Simulation summary

formula; system; method; remark; total-energy difference, final state (relaxed slab, departed species at rest) minus initial state (undisturbed slab, free projectile) [eV]
bare (100) face of Si with tilted dimers in p(2×2) periodicity; one impact of a neutral 25 eV Ne atom, at normal incidence, lateral offsets 1.79 Å from Si at the top and 0.84 Å from Si 1.4 Å down from the top, surface at 0 K; r2SCAN; "not checked against measurements; one trajectory, not a mean; too near zero to tell its sign"; 0.20